crystal	space group	system	method	remark	result
missing O atom at the (010) 180° domain wall of ferroelectric orthorhombic Hf0.5Zr0.5O2 (space group Pca2₁)	-	with the tetragonal pattern reversed and the polar layers in register, which is locally Pbca, cations ordered in planes that alternate along c, at +1% biaxial strain across the polar axis, charge +2, defect at (0.25, 0.25, 0.25) of the non-polar parent's cell, 4-fold O site, one defect per 53 Å² of wall, wall moving with oxygen crossing the cation plane	HSE06 on r2SCAN+rVV10 geometries	not checked against measurements	pristine-wall migration barrier for the same area of wall 0.897 eV
bare monoclinic-phase HfO2 (001) substrate	-	C atom (in C3H9Si; bonded to 3 H and Si; one of 3 alike) of reacted SiMe3Cl (split into C3H9Si (on O) and Cl (on Hf)), coverage 0.95 per nm²	PBEsol ΔSCF on r2SCAN+rVV10 geometries	its lab check passed, but had no case like this; the surface is metastable, as it has a lower form; other products may be lower	carbon 1s ionisation energy referred to the adsorbate-free surface's vacuum level after calibration against a single measured line 289.37 eV
InGaZnO4 in the amorphous phase	-	O atom (bonded to 2 In and 1 Ga; 2.90 Å from the defect) at an O vacancy holding one H (charge +1; as H on metal; the missing O was bonded to 1 In, 2 Ga and 1 Zn; nearest metals Ga at 1.8 Å, Zn at 2.1 Å, In at 2.3 Å, Ga at 2.3 Å and Ga at 3.4 Å)	HSE06 on r2SCAN geometries	such values missed their lab check; a learned potential made the glass	¹⁷O quadrupole coupling C_Q (eQV_zz/h) 4.77 MHz
beta-Si3N4	P63/m	Ga on Si's site, charge 0, spin 1/2, about Cs symmetry, nucleus: N with 3 Si at 1.74 to 1.76 Å, 2.82 Å from the atom with the most spin, mean of 2 alike	HSE06	-	smallest-magnitude principal value of the ¹⁴N hyperfine tensor 1.23 MHz; ¹⁴N HFC principal value Aii (second largest in magnitude) 1.24 MHz; largest-magnitude principal component of the nitrogen-14 hyperfine interaction 18.5 MHz; core-polarization contribution to the ¹⁴N isotropic hyperfine coupling constant -5.61 MHz
a-SiO2 with an OH site density of 4.1 sites/nm²	-	reaction C6H12BO3* + H* → C6H13BO3 at a full inhibitor layer of pinacolborane (bound by HBpin + H* → BC6H12O2* + H2; 2.8 per nm²), 1.45 nm² cell	HSE06-D3(BJ)//r2SCAN+rVV10	r2SCAN+rVV10 missed its lab check on layers' densities and losses; one patch of a glass that a learned potential made; the reference surface relaxed to a lower form; the slab has a lower form	barrier height 1.80 eV; reaction energy excluding product desorption 1.50 eV; reaction energy ΔE, products fully separated 2.19 eV; E_des of the gaseous product 0.69 eV
wurtzite GaN	P63mc	interstitial Ti, charge +3, spin 1/2, about Cs symmetry, nucleus: N with 1 Ti at 1.83 Å and 3 Ga at 1.98 to 2.05 Å, 1.83 Å from the atom with the most spin	DD-PBE0 on HSE06 geometries	-	a_iso(¹⁴N) -4.05 MHz; dipolar hyperfine coupling T of ¹⁴N (A∥ = A_iso + 2T) 0.77 MHz; ¹⁴N NQCC -1.89 MHz; integrated spin magnetization in the atom's Voronoi volume -0.027 electrons
bare (100)-oriented silicon surface with asymmetric dimers in a primitive (2×2) pattern	-	N atom (bonded to 2 C and Sn; N-C 1.44 to 1.46 Å, N-Sn 2.06 Å; one of 2 alike) of intact adsorbed Sn(NMe2)4, coverage 0.85 per nm²	HSE06 ΔSCF on r2SCAN+rVV10 geometries	its lab check passed, but had no case like this; at best metastable, as a reacted form is lower	nitrogen 1s ionisation energy referred to the adsorbate-free surface's vacuum level after calibration against a single measured line 403.16 eV
diamond-cubic Ge	Fd-3m	interstitial C, net spin 1 μB at charge +1 and 0 μB at charge 0	r2SCAN	the spin is unsure; this method missed its lab check	(+/0) defect level above the top of the valence band 0.16 eV; (+/0) defect level below the bottom of the conduction band 0.29 eV
CH3C(CH3)NH adsorbed on Mo(111)	-	-	detailed balance with unit sticking on rev-vdW-DF2	this method missed its lab check on binding energies	log10 of the thermal desorption rate constant k_des in s⁻¹ at 200 °C -4.1; log10 of the thermal desorption rate constant k_des in s⁻¹ at 300 °C -0.2; log10 of the thermal desorption rate constant k_des in s⁻¹ at 400 °C 2.5
NdLuO3	Pnma	-	r2SCAN+rVV10 with PBEsol's Born charges and ε∞	-	static dielectric constant ε0 (at 0 K) 24
cyclo[CCH(O)CH2CHCHCH]* → cyclo[CCH(O)CHCHCHCH]* + H* on Ru(10-11)	-	-	RPBE//rev-vdW-DF2	-	reaction barrier measured from the adsorbed reactant 0.49 eV
amorphous multicomponent oxide with In, Ga and Zn cations in a mole ratio of 5:1:6	-	O atom (bonded to 1 In and 2 Zn at 2.00 to 2.10 Å), defect-free, quenched sample 2	r2SCAN with semicore states	such values missed their lab check; a learned potential made the glass	¹⁷O quadrupole coupling C_Q (eQV_zz/h) 3.39 MHz